Calculated properties

compound, system, method, remark, result
amorphous Si3N4 with 4.3 NH2 and 4.3 NH per nm², "reaction N-H* + HfCpCl3 → N-Hf(C5H5)Cl2* + HCl (HfCpCl3 = trichloro(cyclopentadienyl)hafnium), 1.16 nm² cell", optB88-vdW//r2SCAN+rVV10, not checked against measurements; its edge-sharing tetrahedra may be unusually reactive; one patch of a glass that a learned potential made; the adsorbed by-product has given its proton to another atom; the slab has a lower form, "final-state energy with products adsorbed, relative to reactants at infinite separation -0.92 eV; energy required to desorb the gaseous product 0.63 eV"
elementary step CHCN* + * → CH* + CN* on Ni(111), -, r2SCAN+rVV10//rev-vdW-DF2, not checked against measurements, "reaction energy relative to isolated adsorbed species, without coadsorbate interactions -0.31 eV"